Computed values

r²SCAN run on MgHfZn2 in P4/mmm finished: real part of the dielectric constant at a wavelength of 633 nm = -0.62, imaginary dielectric function ε2(633 nm) = 16
r²SCAN run on BaCu2Ga2 in C2/c finished: 4p orbital population per Ga atom (occupied states) = 2.7, Ga 4p-band center vs. EF (occupied states) = -2.65 eV
r2SCAN+rVV10 run on C16H26NiO2S4 in P-1 finished: nearest-neighbour bond length d(H–C) = 1.09 Å, nearest-neighbour bond length d(C–O) = 1.30 Å, nearest-neighbour bond length d(C–S) = 1.70 Å, nearest-neighbour bond length d(Ni–S) = 2.20 Å
r²SCAN run on Pd8Si in I4/mmm finished: average Pd Bader charge = -0.09 e, average Si Bader charge = 0.68 e
r2SCAN+U run on Zn2FeWO6 in P2_1/c finished: nearest-neighbour bond length d(W–O) = 1.90 Å, nearest-neighbour bond length d(Zn–O) = 1.97 Å, nearest-neighbour bond length d(Fe–O) = 2.00 Å
HSE run on Ba4GeSeBr2 in P2/m finished: theoretical band gap = 0.22 eV
r²SCAN run on uranium digermanide in Cmmm finished: avg. Bader vol. (U) = 21.1 Å^3, avg. Bader vol. (Ge) = 21.3 Å^3
r²SCAN run on Cu2Au4AlSn in R-3m finished: EFG Vzz (Cu) = 0.76 ×10²¹ V/m², EFG asymmetry parameter η at the Cu site = 0.00, absolute value of the nuclear quadrupole coupling constant of copper = 4.03 MHz, position of the highest-frequency peak in the copper NQR spectrum = 2.01 MHz, EFG Vzz (Al) = -0.41 ×10²¹ V/m², EFG asymmetry parameter η at the Al site = 0.00
r2SCAN+U+rVV10 shifted to the HSE06 gap run on titanium dichloride in Pc finished: long-wavelength index of refraction = 2.16, ε∞ = 4.65, n(589 nm) = 2.38, Δn (long-wavelength limit) = 0.372, optical anisotropy Δn (589 nm) = 0.752, direct optical absorption onset E_onset at 1 μm⁻¹ = 1.91 eV
r2SCAN+U+rVV10 shifted to the HSE06 gap run on KTiVBr6 in C2/c finished: RI at 589 nm (8° from the c axis) = 1.91, index of refraction along b at a wavelength of 589 nm = 2.03, refractive index at 589 nm for light polarized almost perpendicular to the bc plane = 2.05
r²SCAN run on NpFe4Al8 in I4/mmm finished: real part of the dielectric constant at a wavelength of 633 nm = 2.5, imaginary dielectric function ε2(633 nm) = 24
r²SCAN run on Pd3Cu5Au3 in Cm finished: formation enthalpy = -0.10 eV per atom
HSE run on K2Pd2NpS4 in C2/m finished: theoretical band gap = 0.00 eV
r²SCAN run on La6CoIn2Ga in R-3 finished: Fermi-level DOS projected onto La 5d orbitals (per eV per La atom) = 0.72, Fermi-level DOS projected onto La 4f orbitals (per eV per La atom) = 0.092, Fermi-level DOS projected onto Co 3d orbitals (per eV per Co atom) = 0.57, Fermi-level DOS projected onto In 5s orbitals (per eV per In atom) = 0.035, Fermi-level DOS projected onto In 5p orbitals (per eV per In atom) = 0.28, Fermi-level DOS projected onto Ga 4s orbitals (per eV per Ga atom) = 0.028
r2SCAN shifted to the HSE06 gap run on AcAlIrO6 in P312 finished: theoretical absorption onset relative to the band gap = 0.03 eV, direct optical absorption onset E_onset at 10 μm⁻¹ = 2.24 eV, α_dir(589 nm) = 7.1 per μm, theoretical maximum power conversion efficiency of a 0.5 μm thick solar cell from direct absorption = 23.3 %
r2SCAN+rVV10 run on SrYBi2 in R-3m finished: bulk resistivity times mean free path along the axis where the product is largest = 43.9 ×10⁻¹⁶ Ω m²